When monoclinic InGeO$_{3}$ (space group C2/c, monoclinic) is calculated with r2SCAN, the bulk modulus B is 98 GPa.

We ran r2SCAN+rVV10 on Sr2CuZn (space group R3m) and found that its bulk modulus B is 23 GPa.